At the DFT-r2SCAN level, Ru (Fm-3m) (in tension along [100], other stresses relaxed) (remark: past the first instability in r2SCAN) shows a transverse strain (along [010], at 7.5% tensile strain) of -2.1 %, a transverse strain (along [010], at 10% tensile strain) of -2.6 %, a transverse strain (along [010], at 12.5% tensile strain) of -3.1 %, a transverse strain (along [010], at 15% tensile strain) of -3.5 %, a transverse strain (along [010], at 17.5% tensile strain) of -4.0 % and a transverse strain (along [010], at 20% tensile strain) of -4.4 %.